Simulation summary

* Cl occupying the oxygen site in underdense a-InGaZnO4 (ρ = 5.53 g cm⁻³): r2SCAN (remark: a learned potential made the glass; not checked against measurements; the sites that gave a value needn't be typical; some of the neutral vacancies are shallow in r2SCAN, and may ionise in a larger cell) standard deviation over sites of the Fermi level, counted upwards from the conduction band minimum, at which the ion takes two electrons and parts into a neutral O vacancy and a distant ion (charge +1) 0.14 eV
* Cl on O's site in amorphous In-Ga-Zn oxide (In:Ga:Zn = 4:2:3): HSE06 (relaxed in HSE06) (remark: a learned potential made the glass; not checked against measurements; some of the neutral vacancies are shallow in r2SCAN, and may ionise in a larger cell) standard deviation over sites of the Fermi level, counted upwards from the conduction band minimum, at which the ion takes two electrons and parts into a neutral O vacancy and a distant ion (charge +1) 0.18 eV
* O-site F dopant in amorphous InGaZnO (In/Ga/Zn = 5/1/3): r2SCAN (remark: a learned potential made the glass; not checked against measurements; the sites that gave a value needn't be typical; some of the neutral vacancies are shallow in r2SCAN, and may ionise in a larger cell) standard deviation over sites of the Fermi level, counted upwards from the conduction band minimum, at which the ion takes two electrons and parts into a neutral O vacancy and a distant ion (charge +1) 0.26 eV